{"compound": "Nd2Ho2Ir3", "space_group": "R-3m", "method": "r2SCAN, with independent particles", "193 nm k value of the film": 2.46, "n (film, λ = 193 nm)": 1.55, "absorber thickness for OD = 3 at λ = 193 nm [nm]": 44}
{"compound": "2H-tantalum(IV) telluride", "method": "rev-vdW-DF2", "remark": "the magnetic order is undecided", "magnetization M [Bohr magnetons per atom]": 0.1}
{"compound": "Ca3Al3NbSi2O14", "space_group": "P321", "system": "element: Ca", "method": "r2SCAN, harmonic", "minimum optical phonon frequency at q = 0 (r2SCAN, imaginary given as negative) [cm-1]": 72, "r2SCAN frequency of the softest cell-doubling mode (imaginary shown as negative) [cm-1]": 63, "largest imaginary phonon frequency (r2SCAN, given as negative, 0 if none) [cm-1]": 0, "highest phonon frequency calculated with r2SCAN [cm-1]": 1053, "phonon DOS centroid (r2SCAN) [cm-1]": 443, "ω_upper/ω_lower of the lowest phonon gap (r2SCAN, 1 if none)": 1.05}
{"compound": "InI", "space_group": "Cmcm", "method": "r2SCAN+rVV10", "magnetization M [Bohr magnetons per atom]": 0.0}
{"compound": "YScSe3", "space_group": "Cmcm", "method": "DD-r2SCANH with spin-orbit coupling", "DD-r²SCANH Eg(min. direct) − Eg(fundamental) [eV]": 0.55}
{"compound": "Y3Ni3Sb4", "space_group": "I-43d", "method": "r2SCAN+rVV10", "magnetization M [Bohr magnetons per atom]": 0.0}
{"compound": "(001) Al2PbTe surface", "space_group": "I-42d", "method": "r2SCAN+rVV10", "remark": "may be polar", "surface formation energy [J m-2]": 0.8}
{"compound": "(31-1) Pd4AuB surface", "space_group": "C2/m", "method": "DFT-r2SCAN", "surface formation energy [J m-2]": 1.5}
{"compound": "(21-30) wurtzite boron monophosphide surface", "space_group": "P63mc", "method": "DFT-r2SCAN", "surface formation energy [J m-2]": 1.7}
{"compound": "CuHg2GaS4", "space_group": "I-4", "method": "DFT-HSE06", "theoretical smallest direct band-gap energy Eg,dir [eV]": 1.02, "theoretical SOC-corrected band gap [eV]": 1.01, "density [g/cm3]": 6.21, "energy relative to competing phases [meV/atom]": 7}
{"compound": "Ti2CAs", "space_group": "P63/mmc", "method": "DFT-r2SCAN", "shear modulus G [GPa]": 79, "Young modulus [GPa]": 208}
{"compound": "Nb3B4", "space_group": "Immm", "method": "DFT-r2SCAN", "bulk elastic modulus [GPa]": 284}